1. CaLaO4F in #8: HSE06 calculated Eg (direct) 5.60 eV
2. W4Zn4Na2SiO16F6 in #2: r²SCANh calculated Eg (direct) 4.52 eV, calculated band gap with SOC 4.39 eV, volumetric mass density 6.43 g cm⁻³, ΔE vs. competing phases 33 meV/atom